Computed values

| Formula | Case | Functional | Remark | Cobalt 2p3/2 electron binding energy below the Fermi level after calibration against a single experimental peak [eV] |
|---|---|---|---|---|
| bare Co(0001) surface | surface Co atom (bonded to H and 9 Co; level with the adsorbate-free surface's top heavy atom; one of 2 alike) beside reacted Si2H6 (split into H4Si2 (on Co) and 2 × H (on Co)), coverage 1.19 per nm² | r²SCAN ΔSCF on r²SCAN+rVV10 geometries | its lab check passed, but had no case like this; its calibration, in a metal, may not carry over; other products may be lower; about the mean of a spin-split line | 778.39 |